DFT results

r²SCAN+rVV10 run on α-cristobalite SiO2(101) with 4.9 single silanols per nm², band of the symmetric Si-C stretch of CH3 bonded to Si (mixed with the symmetric Si-O stretch of O bonded to two Si; one mode per cell) at the reacting site before the step O-SiMe3* + AlCl3 → O-AlCl2* + SiMe3Cl (earlier: SiMe3(NMe2) binds at O-H and loses NMe2 as HNMe2), 1.6 nm² cell (remark: not checked against measurements; less sure, as it couples to atoms that were held) finished: infrared intensity (per cell, field normal to the surface) = 5.6 km/mol